Within DFT (r2SCAN), interstitial O in wurtzite GaN (space group P63mc) (charge 0) (remark: such values missed their lab check) is found to have an initial-state N 1s binding-energy shift from the perfect crystal (mean over 2 atoms 4.1 Å from the defect's centre) of -0.16 eV and an initial-state N 1s binding-energy shift from the perfect crystal (one atom 4.5 Å from the defect's centre) of 0.12 eV. Within DFT (r2SCAN), a germanium atom occupying a silicon lattice site in β-Si3N4 (space group P63/m) (charge -2) (remark: such values missed their lab check) is found to have an initial-state N 1s binding-energy shift from the perfect crystal (mean over 3 atoms 1.7 Å from the defect's centre) of -1.77 eV, an initial-state N 1s binding-energy shift from the perfect crystal (one atom 2.6 Å from the defect's centre) of -3.39 eV, an initial-state Si 2p binding-energy shift from the perfect crystal (mean over 4 atoms 2.9 Å from the defect's centre, the lower in value of 2 sorts there) of -1.19 eV, an initial-state Si 2p binding-energy shift from the perfect crystal (mean over 2 atoms 2.9 Å from the defect's centre, the higher in value of 2 sorts there) of -1.13 eV, an initial-state N 1s binding-energy shift from the perfect crystal (one atom 2.9 Å from the defect's centre) of -0.85 eV and an initial-state Si 2p binding-energy shift from the perfect crystal (one atom 3.6 Å from the defect's centre) of -1.88 eV. Within DFT (r2SCAN), C on Al's site in wurtzite AlN (space group P63mc) (charge +1) (remark: such values missed their lab check) is found to have an initial-state N 1s binding-energy shift from the perfect crystal (one atom 1.6 Å from the defect's centre, the lower in value of 2 sorts there) of 1.69 eV and an initial-state N 1s binding-energy shift from the perfect crystal (mean over 3 atoms 1.6 Å from the defect's centre, the higher in value of 2 sorts there) of 1.80 eV.